Simulation summary

At the DFT-r2SCAN level, T2-MgAl2C2 (P-3m1) shows an incompressibility of 144 GPa. According to r2SCAN+rVV10, ZnInAsTe (Pmn21) has an incompressibility of 55 GPa. According to DFT-r2SCAN, ScTi2GeN2 (R-3m) has an incompressibility of 191 GPa. According to DFT-r2SCAN, Cd2Zn2PSeSBr (P21) has an incompressibility of 51 GPa. At the DFT-r2SCAN level, AgPtO2 (Pmmm) shows an incompressibility of 127 GPa. At the DFT-r2SCAN level, BaSrPdTiO6 (F-43m) shows an incompressibility of 175 GPa. At the r2SCAN+D4 level, Hf2Te11 (C2/m) shows an incompressibility of 19 GPa. At the r2SCAN+rVV10 level, CsSi (C2/c) shows an incompressibility of 16 GPa.